Relaxed structures from a DFT study of N on O's site next to Si on Y's site in Y2O3 (Ia-3); on the Y site with 6 O at a mean 2.28 Å

They can include metastable forms, forms that only their symmetry keeps from distorting, and reference structures, such as a clean host or a free molecule. Many lattices were held, and may come from another functional. Learned potentials proposed many of the starting structures, and made any amorphous part.

A supercell with the defect (1 N, 95 O, 1 Si and 63 Y atoms, charge +3, net moment 1 μB), relaxed in HSE06:
160
Lattice="0 -10.6089 -10.6089 -10.6089 10.6089 0 10.6089 0 -10.6089" pbc="T T T"
O 6.784 -6.669 -20.175
O 9.586 -9.13 -19.846
O 1.336 -1.03 -19.715
Y 7.605 -5.293 -18.564
Y -2.301 0.014 -18.542
Y 5.292 -2.64 -18.243
Y 0 2.659 -18.206
O 9.228 -6.33 -17.395
O 3.928 -4.262 -17.402
O 1.374 1.054 -17.398
O 6.349 -6.785 -17.291
O 1.045 -3.835 -17.281
O -1.043 -1.491 -17.29
O 6.785 -3.912 -16.957
O 3.807 -1.383 -16.987
O -1.5 1.387 -16.947
Y 7.961 -7.599 -15.917
Y 0.008 -5.302 -15.914
Y 5.314 -5.294 -15.923
Y 2.655 -3.001 -15.911
Y -2.632 -2.331 -15.923
Y 0.003 0 -15.902
Y 2.647 2.306 -15.911
O -1.483 -3.942 -14.873
O 1.49 -1.389 -14.865
O -3.874 1.38 -14.87
O 3.836 -6.761 -14.848
O 9.124 -3.908 -14.849
O -4.26 -1.502 -14.56
O 4.253 -3.842 -14.528
O 6.377 -1.487 -14.532
O 1.046 1.488 -14.53
O -1.042 3.829 -14.534
O 3.812 -9.828 -14.448
O 6.678 -6.361 -14.403
O 1.378 -4.287 -14.407
O -1.392 -1.055 -14.42
O 3.93 1.043 -14.434
Y 5.346 -7.927 -13.595
Y 0.004 -2.646 -13.603
Y -2.341 -5.261 -13.269
Y 3.003 -5.309 -13.266
Y -3.013 -0.006 -13.272
Y 2.307 0.003 -13.261
Y 7.618 0.004 -13.262
Y -2.296 5.302 -13.261
N 1.606 -9.577 -13.083
Y -5.301 -2.687 -12.961
Y -0.15 -7.834 -12.868
Y 5.305 -2.647 -12.921
Y 0 2.65 -12.918
O -6.93 -0.915 -12.411
O 1.378 -6.454 -12.063
O 6.684 -4.254 -12.104
O -3.942 -4.234 -12.123
O 3.932 -1.047 -12.099
O -1.399 1.038 -12.098
O 1.379 4.269 -12.104
O 4.28 -6.779 -11.981
O -1.063 -3.801 -11.984
O 1.041 -1.486 -11.982
O -4.277 1.495 -11.998
O 6.371 1.484 -11.99
O 4.261 3.836 -11.992
O -1.054 6.769 -11.991
O 3.802 -3.936 -11.657
O -3.928 -1.367 -11.671
O 6.815 -1.378 -11.659
O 1.482 1.383 -11.65
O -1.532 -6.641 -11.642
O -1.492 3.916 -11.646
Y -5.321 -5.285 -10.608
Y -0.023 -5.265 -10.582
Y 5.34 -5.277 -10.623
Y -2.678 -2.974 -10.608
Y -8.046 -2.319 -10.616
Y 2.654 -2.301 -10.619
Y -0.003 0.008 -10.618
Y 5.312 -0.004 -10.611
Y -5.324 0.054 -10.61
Y -2.649 2.31 -10.616
Y 7.933 2.31 -10.577
Y 2.655 2.998 -10.616
Y -0.001 5.287 -10.601
Y -2.66 7.588 -10.616
Y -0.131 10.463 -10.58
Y 2.737 -7.464 -10.53
O -6.907 1.392 -9.654
O 1.475 -3.915 -9.56
O -1.515 -1.368 -9.555
O 3.82 1.381 -9.554
O -3.825 3.914 -9.563
O 1.496 6.683 -9.548
O -1.524 9.215 -9.549
O -6.38 -1.462 -9.314
O 1.05 -6.781 -9.224
O -4.264 -3.801 -9.238
O 4.261 -1.491 -9.232
O -1.073 1.493 -9.204
O 1.05 3.803 -9.217
O -4.248 6.781 -9.237
O -1.389 -4.24 -9.123
O 1.374 -1.026 -9.11
O -3.98 1.025 -9.138
O 6.692 1.056 -9.108
O -6.689 4.285 -9.118
O 3.924 4.27 -9.127
O -1.376 6.344 -9.114
Y 0.004 -2.639 -8.314
Y -5.301 2.66 -8.293
Y 5.311 2.672 -8.317
Y -0.007 7.93 -8.272
Y -7.643 0.001 -7.96
Y -2.324 -0.003 -7.967
Y 3.008 -0.017 -7.978
Y -2.983 5.289 -7.961
Y 2.316 5.301 -7.958
Y 2.282 -5.274 -7.923
Y 0.006 2.65 -7.609
Y -5.291 7.931 -7.634
O -3.918 -1.051 -6.801
O -1.367 4.229 -6.79
O -6.683 6.345 -6.787
O -3.91 9.536 -6.819
O 1.063 -3.761 -6.665
O -1.01 -1.468 -6.662
O 1.395 1.029 -6.693
O -6.357 1.483 -6.716
O 4.278 1.502 -6.669
O -4.252 3.783 -6.698
O 3.831 -1.389 -6.374
O -3.806 6.661 -6.362
O -1.443 1.347 -6.294
O -9.125 3.948 -6.34
O 1.513 3.892 -6.33
Y 2.724 2.319 -5.383
Y -5.236 10.561 -5.383
Y -0.004 -5.279 -5.29
Y -2.659 -2.319 -5.293
Y -5.31 -0.001 -5.313
Y -0.047 -0.032 -5.35
Y -2.665 2.989 -5.303
Y -5.293 5.275 -5.315
Y -7.879 7.592 -5.311
O -3.807 1.371 -4.263
O -6.793 3.921 -4.259
O 1.922 -1.204 -3.99
O -1.037 3.788 -3.921
O -6.317 6.765 -3.946
O -1.292 -1.032 -3.804
O -3.913 4.25 -3.827
O -9.21 6.436 -3.815
O 1.135 1.503 -3.684
Y -5.308 2.648 -2.996
Si -7.808 10.381 -3.001
Y 0.014 -2.659 -2.906
Y -7.612 5.303 -2.657
O -1.343 1.075 -1.465
O -9.71 9.012 -1.228
O -6.798 6.748 -1.076
